First-principles data

| Crystal | Case | Functional | Remark | Result |
|---|---|---|---|---|
| AlSb (F-43m) with Te on 6.25% of the Sb sites (1.1×10²¹ cm⁻³) | periodic array of neutral dopants, at the undoped r2SCAN+rVV10 lattice, site symmetry -43m | DFT-r2SCAN | not checked against measurements | ⟨dNN⟩ around Te 2.751 Å; displacement of the Te atom from its ideal lattice site 0.00 Å; average nearest-neighbor distance of the replaced atom in the undoped crystal 2.667 Å |
| reconstructed clean β-Si3N4(0001) | one impact of a neutral 5 eV O atom, θ = 0°, aim point 0.1 Å from the topmost Si, impact parameter 0.10 Å to an Si 0.6 Å below the top and 1.66 Å to an N at the top, T = 0 K | r²SCAN molecular dynamics | the total energy wasn't well conserved; one trajectory, not a mean | maximum Si recoil energy in the slab 3.38 eV; maximum N recoil energy in the slab 1.13 eV |